monoclinic HfO2 (P21/c), Ca on Hf's site next to S on O's site, charge +1, spin 1/2, on the O site with 3 Hf at a mean 2.08 Å, about C1 symmetry, nucleus: S with 1 O at 1.64 Å, 2 Hf at 2.50 to 2.60 Å and 1 Ca at 2.68 Å, part of the defect and with the most spin by HSE06 hybrid DFT (remark: this charge is never the stable one; the isotropic part lacks core polarization) → ³³S A-tensor eigenvalue with the smallest absolute value 122 MHz, intermediate-magnitude principal value of the ³³S hyperfine tensor 129 MHz, largest-magnitude principal value of the ³³S hyperfine tensor 282 MHz